First-principles data

With PET-OMAD-S (machine-learned potential), we obtain for Li2HfV (Pmmm) a bulk modulus of 58 GPa.
Calculations on CsRbSe (#129) (1:1 superlattice) with PET-OMat-S (machine-learned potential) yield a bulk modulus of 13 GPa.
Calculations on Ba2NbTiO6 (P4/mmm) with SevenNet-0 (machine-learned potential) yield a bulk modulus of 157 GPa.
With SevenNet-0 (machine-learned potential), we obtain for MnFe₂Ni (#47) a bulk modulus of 149 GPa.